Compound  Space group  Case  Functional  Remark  Result
ZrFe6P4 (zirconium iron phosphide)  P-6m2  neutral Fe-on-P antisite (9-fold site), 33 atoms/cell  DFT (r2SCAN)  -  density of states N(E) averaged over approximately E_F ± 0.4 eV 0.621 states/eV per atom
ordered W0.2Mo0.8N  P-6m2  -  hybrid DFT (HSE06)  -  density of states N(E) averaged over approximately E_F ± 0.4 eV 0.455 states/eV per atom
Ti3Zn2Ga  C2/m  Al substituting for Ga, 1 in 6  DFT-PBEsol  -  density of states N(E) averaged over approximately E_F ± 0.4 eV 0.895 states/eV per atom
ScZn2  P63/mmc  neutral Sc-on-Zn antisite (12-fold site), 36-atom cell  DFT (r2SCAN)  -  density of states N(E) averaged over approximately E_F ± 0.4 eV 0.754 states/eV per atom
Sc3InO2 (scandium indium oxide)  Pmmn  -  DFT-PBEsol  -  density of states N(E) averaged over approximately E_F ± 0.4 eV 0.393 states/eV per atom
gamma′-tetracobalt nitride  -  Mg incorporated on the Co sublattice (12-fold site), 3.12% Mg doping  DFT-PBEsol  -  density of states N(E) averaged over approximately E_F ± 0.4 eV 1.144 states/eV per atom; spin polarization P close to the Fermi level -65.07 %; net μ_spin per cell 46.01 μ_B; highest spin magnetic moment among all atomic sites 1.977 μ_B
Ca2CuN2  I4/mmm  -  rev-vdW-DF2  -  density of states N(E) averaged over approximately E_F ± 0.4 eV 0.604 states/eV per atom
Sn3Ge8Si3  P1  -  DFT (LDA)  -  density of states N(E) averaged over approximately E_F ± 0.4 eV 0.068 states/eV per atom
La8SiBi5  I-4  neutral interstitial Si, 28 atoms/cell  DFT (r2SCAN)  -  density of states N(E) averaged over approximately E_F ± 0.4 eV 0.754 states/eV per atom
Au2InAl3  P-4m2  neutral Au interstitial, 24-atom cell  rev-vdW-DF2  -  density of states N(E) averaged over approximately E_F ± 0.4 eV 0.262 states/eV per atom
HfNb2P (hafnium niobium phosphide)  Cmcm  Mo incorporated on the Hf sublattice, 1/6 substitution  r2SCAN+SOC  -  density of states N(E) averaged over approximately E_F ± 0.4 eV 0.442 states/eV per atom
Sr3Ga2GeSi  C2  Sb substituting for Ge, 1 in 5  DFT (r2SCAN)  -  density of states N(E) averaged over approximately E_F ± 0.4 eV 0.296 states/eV per atom
Ta2W2MoN5  P-6m2  Zr substituting for Ta, 1 in 8  MS-PBEl  doubtful: the cells may differ in a second way, such as a distortion that only some of them made, so their differences needn't come from the stated change  density of states N(E) averaged over approximately E_F ± 0.4 eV 0.286 states/eV per atom
intermetallic Ca2Rh3PtSn4  P-4m2  neutral Pt-on-Rh antisite (4-fold site), 30 atoms/cell  BEEF-vdW  -  density of states N(E) averaged over approximately E_F ± 0.4 eV 0.584 states/eV per atom
intermetallic Ti6IrPd  Pm-3  Ag incorporated on the Ir sublattice, 1/4 substitution  HISS  -  density of states N(E) averaged over approximately E_F ± 0.4 eV 0.719 states/eV per atom
intermetallic CaAuZn2Ga  Fmm2  -  WC  -  density of states N(E) averaged over approximately E_F ± 0.4 eV 0.445 states/eV per atom
ordered Zr1.5Ti0.5V3Ir  R3m  -  DFT (r2SCAN)  -  density of states N(E) averaged over approximately E_F ± 0.4 eV 0.747 states/eV per atom; G_H 76.45 GPa; E_Hill 202.2 GPa; alloy formation enthalpy from the R-3m parent compounds Zr2V3Ir and Ti2V3Ir 6.529 meV/atom; VRH Poisson's ratio 0.322; longitudinal acoustic velocity (polycrystalline average) 5.793 km s⁻¹
L10 NbIr  -  Ni incorporated on the Ir sublattice, 1/16 substitution  DFT-PBEsol  -  density of states N(E) averaged over approximately E_F ± 0.4 eV 0.826 states/eV per atom
NbWMoSe6 (niobium tungsten molybdenum selenide)  Cm  Bi incorporated on the Se sublattice (site 3 of 6), 1/18 substitution  r2SCAN+D3(BJ)  -  density of states N(E) averaged over approximately E_F ± 0.4 eV 0.342 states/eV per atom
β-Mn-type Mo3Al2C  -  Hg incorporated on the Al sublattice, 1/8 substitution  DFT (LDA)  -  density of states N(E) averaged over approximately E_F ± 0.4 eV 0.639 states/eV per atom
intermetallic Ru15Rh  Amm2  neutral Rh-on-Ru antisite (site 11 of 11), 48 atoms/cell  hybrid DFT (HSE06)  -  density of states N(E) averaged over approximately E_F ± 0.4 eV 0.665 states/eV per atom
intermetallic Pd3Cu3Sn2  Pmm2  neutral Pd-on-Cu antisite (site 1 of 2), 32 atoms/cell  r2SCAN+SOC  -  density of states N(E) averaged over approximately E_F ± 0.4 eV 0.348 states/eV per atom
intermetallic MgAg3ZnGa  P21/m  -  HISS  -  density of states N(E) averaged over approximately E_F ± 0.4 eV 0.234 states/eV per atom
intermetallic Co2NiCuAl4  P4mm  Fe incorporated on the Ni sublattice, 1/4 substitution  DFT-PBEsol  -  density of states N(E) averaged over approximately E_F ± 0.4 eV 0.441 states/eV per atom; net μ_spin per cell 0.000 μ_B; highest spin magnetic moment among all atomic sites 0.001 μ_B